Computed values

[PBEsol] WSi5C6 (C222, No. 21): density of states N(E) averaged over approximately EF ± 0.4 eV = 0.397 states/eV per atom, Hill-averaged shear modulus GH = 116.9 GPa, VRH Young's modulus = 296.6 GPa, Poisson's ratio (Hill) = 0.269, longitudinal wave speed cL in a polycrystal = 8.560 km s⁻¹, aggregate shear-wave velocity VS = 4.814 km s⁻¹
[TM] TiScB4 (P6/mmm, No. 191), superlattice with 1/1 periodicity: density of states N(E) averaged over approximately EF ± 0.4 eV = 0.243 states/eV per atom
[PBEsol] Y3Zr2TiN6 (C2/m): density of states N(E) averaged over approximately EF ± 0.4 eV = 0.283 states/eV per atom, Hill-averaged shear modulus GH = 155.8 GPa, VRH Young's modulus = 377.6 GPa, Γ-point frequency of the computational cell's topmost phonon branch = 574.3 1/cm, enthalpy of mixing ΔH_mix from the R-3m end members YTiN2 and YZrN2 = 14.34 meV atom⁻¹, Poisson's ratio (Hill) = 0.212
[r2SCAN] CoNi3Ga4Ge4 (I-42m): density of states N(E) averaged over approximately EF ± 0.4 eV = 0.459 states/eV per atom, Γ-point frequency of the computational cell's topmost phonon branch = 268.9 1/cm, enthalpy of mixing ΔH_mix from the P4/nmm end members CoGaGe and NiGaGe = 14.26 meV atom⁻¹
[rVV10] Mo3TiS2Se6 (P3m1, No. 156): density of states N(E) averaged over approximately EF ± 0.4 eV = 0.171 states/eV per atom, Hill-averaged shear modulus GH = 26.48 GPa, VRH Young's modulus = 67.37 GPa, elastic constant C11 = 153.9 GPa, elastic constant C12 = 47.93 GPa, elastic constant C13 = 13.63 GPa
[LDA] Au3V3Nb (P6mm, No. 183) (remark: not the ground state; doubtful): density of states N(E) averaged over approximately EF ± 0.4 eV = 1.298 states/eV per atom
[TPSS] AlB2-type NbB2: density of states N(E) averaged over approximately EF ± 0.4 eV = 0.351 states/eV per atom
[HSE12s] V3Cr2W7 (Immm), +1.2% biaxial strain in the (100) plane: density of states N(E) averaged over approximately EF ± 0.4 eV = 0.435 states/eV per atom, elastic strain energy = 5.553 meV atom⁻¹, mean biaxial stress (tension positive) = 5.086 GPa
[SOGGA] AuCuLu10 (I4/mmm, No. 139), +2.4% [001] uniaxial strain, lateral dimensions fixed: density of states N(E) averaged over approximately EF ± 0.4 eV = 1.257 states/eV per atom, elastic strain energy = 2.926 meV atom⁻¹, longitudinal stress in uniaxial tension (+) or compression (−) = 1.896 GPa
[PBEsol] La2AgAuIn2Ga4 (C2): density of states N(E) averaged over approximately EF ± 0.4 eV = 0.319 states/eV per atom, Hill-averaged shear modulus GH = 34.53 GPa, VRH Young's modulus = 90.63 GPa, Γ-point frequency of the computational cell's topmost phonon branch = 232.8 1/cm, enthalpy of mixing ΔH_mix from the Imm2 end members LaAuInGa2 and LaAgInGa2 = 1.333 meV atom⁻¹, Poisson's ratio (Hill) = 0.312
[PBEsol] Al2Nb3Ti3C4 (P-3m1, No. 164): density of states N(E) averaged over approximately EF ± 0.4 eV = 0.311 states/eV per atom, Hill-averaged shear modulus GH = 141.8 GPa, VRH Young's modulus = 340.0 GPa, elastic constant C11 = 390.9 GPa, elastic constant C12 = 90.87 GPa, elastic constant C13 = 100.7 GPa
[GAM] AlGaAgCuO4 (I-4, No. 82): density of states N(E) averaged over approximately EF ± 0.4 eV = 0.611 states/eV per atom
[r2SCAN] Si6CSn3Ge2 (C2, No. 5): density of states N(E) averaged over approximately EF ± 0.4 eV = 0.066 states/eV per atom, Γ-point frequency of the computational cell's topmost phonon branch = 625.4 1/cm, enthalpy of mixing ΔH_mix from the C2 end members Si6CGe5 and Si6CSn5 = 56.84 meV atom⁻¹
[TPSS] TaNb5C3N3 (P3m1, No. 156): density of states N(E) averaged over approximately EF ± 0.4 eV = 0.402 states/eV per atom
[PBEsol] Ge2SnTe2S2 (Cm, No. 8): density of states N(E) averaged over approximately EF ± 0.4 eV = 0.366 states/eV per atom, Hill-averaged shear modulus GH = 15.13 GPa, VRH Young's modulus = 40.43 GPa, Γ-point frequency of the computational cell's topmost phonon branch = 254.9 1/cm, enthalpy of mixing ΔH_mix from the C2/m end members Ge2SnTe4 and Ge2SnS4 = 21.07 meV atom⁻¹, Poisson's ratio (Hill) = 0.336
[revTPSS] CdMgCa10 (I4/mmm, No. 139): density of states N(E) averaged over approximately EF ± 0.4 eV = 1.027 states/eV per atom